First-principles data

Formula  Symmetry  System  Method  Calculated band gap [eV]
TiSiO4  Cmmm, no. 65  ε_biax = -0.8% in the (010) plane  GW (G₀W₀@PBE)  2.81
PbZrS2Se2  -  two-dimensional crystal  WC  0.00